formula & symmetry & system & method & electron affinity (EA) [eV] \\
\hline
ordered ZnS0.5Se0.5 & No. 160 & (11-20) face, film thickness 3.9 Å & DFT (PBE) & 3.2 \\
ordered Mg0.5Zn0.5O & No. 123 & (110) face, film thickness 12.7 Å & r2SCAN+D4 & 2.6 \\
marcasite-type RuAs2 & Pnnm & (010) surface, 12.3 Å film & DFT (PBE) & 4.7 \\
germanium-III & - & (001) face, 3.6 Å thick hydrogen-passivated film & DFT (PBE) & 3.1 \\